DFT results

F-43m phase of SiGe with Se-for-Si substitution at 6.25% of the Si positions (doping level 1.5×10²¹ cm⁻³), ordered alloy, neutral dopants in a periodic supercell, undoped r2SCAN lattice parameters, -43m site symmetry, without SOC by TASK on r²SCAN geometries (remark: not checked against measurements; its carriers are neither clearly free nor bound) => energy of the L valley above the CBM (undoped) 0.541 eV
P-doped GaAs (F-43m, 3.4×10²⁰ cm⁻³, 1.56% of As sites substituted), periodic charge-neutral doping, pristine r2SCAN lattice constants, SOC not included by LAK on r²SCAN geometries (remark: not checked against measurements) => energy of the L valley above the CBM (undoped) 0.271 eV, L-valley energy shift with respect to the CB edge due to doping -0.002 eV
In-doped GaP (F-43m, 7.7×10²⁰ cm⁻³, 3.12% of Ga sites substituted), periodic charge-neutral doping, pristine r2SCAN lattice constants, SOC not included by HSE06 on r²SCAN geometries (remark: not checked against measurements) => energy of the L valley above the CBM (undoped) 0.240 eV, L-valley energy shift with respect to the CB edge due to doping 0.010 eV, position of the Γ conduction-band minimum relative to Ec before doping 0.508 eV, Δ(EΓ − Ec) of the Γ conduction valley on doping 0.021 eV
F-43m phase of GaP with O-for-P substitution at 6.25% of the P positions (doping level 1.5×10²¹ cm⁻³), periodic charge-neutral doping, pristine r2SCAN lattice constants, SOC not included by TASK on r²SCAN geometries (remark: not checked against measurements) => energy of the L valley above the CBM (undoped) 0.239 eV, position of the Γ conduction-band minimum relative to Ec before doping 0.808 eV
F-43m phase of SiGe with Be-for-Ge substitution at 6.25% of the Ge positions (doping level 1.5×10²¹ cm⁻³), chemically ordered alloy, periodic neutral impurities, r2SCAN lattice of the undoped host, spin-orbit coupling neglected by LAK on r²SCAN geometries (remark: not checked against measurements) => energy of the L valley above the CBM (undoped) 0.450 eV, L-valley energy shift with respect to the CB edge due to doping 0.035 eV
F-43m phase of GaP with Si-for-Ga substitution at 6.25% of the Ga positions (doping level 1.5×10²¹ cm⁻³), periodic charge-neutral doping, pristine r2SCAN lattice constants, SOC not included by TASK on r²SCAN geometries (remark: not checked against measurements) => energy of the L valley above the CBM (undoped) 0.239 eV, L-valley energy shift with respect to the CB edge due to doping -0.059 eV, position of the Γ conduction-band minimum relative to Ec before doping 0.808 eV, Δ(EΓ − Ec) of the Γ conduction valley on doping 0.043 eV
GaSb (F-43m) with Pb on 3.12% of the Ga sites (5.5×10²⁰ cm⁻³), periodic array of neutral dopants, at the undoped r2SCAN+rVV10 lattice, no spin-orbit coupling by TASK on r²SCAN geometries (remark: not checked against measurements; its carriers are neither clearly free nor bound) => energy of the L valley above the CBM (undoped) 0.225 eV, L-valley energy shift with respect to the CB edge due to doping -0.025 eV, conduction valley offset ΔEΔ from the band edge at k/kX = 0.81 in the undoped crystal 0.684 eV, Δ(E_valley − Ec), doped minus undoped, for the CB valley at 0.81 of Γ→X -0.002 eV
O-doped SiGe (F-43m, 7.3×10²⁰ cm⁻³, 3.12% of Si sites substituted), ordered alloy, neutral dopants in a periodic supercell, undoped r2SCAN lattice parameters, 3m site symmetry, without SOC by TASK on r²SCAN geometries (remark: not checked against measurements; another form is close in energy, and other methods may prefer it) => energy of the L valley above the CBM (undoped) 0.541 eV, L-valley energy shift with respect to the CB edge due to doping -0.009 eV
ZnTe (F-43m) with Cl on 1.56% of the Te sites (2.8×10²⁰ cm⁻³), periodic array of neutral dopants, at the undoped r2SCAN+rVV10 lattice, no spin-orbit coupling by TASK on r²SCAN geometries (remark: not checked against measurements) => energy of the L valley above the CBM (undoped) 0.262 eV, L-valley energy shift with respect to the CB edge due to doping 0.218 eV
Si-doped AlSb (F-43m, 5.4×10²⁰ cm⁻³, 3.12% of Sb sites substituted), regular array of uncharged dopant atoms, r2SCAN+rVV10-optimized cell of the undoped host, spin-orbit effects omitted by DFT-r2SCAN (remark: not checked against measurements) => energy of the L valley above the CBM (undoped) 0.229 eV, L-valley energy shift with respect to the CB edge due to doping 0.000 eV, position of the Γ conduction-band minimum relative to Ec before doping 0.626 eV, Δ(EΓ − Ec) of the Γ conduction valley on doping -0.004 eV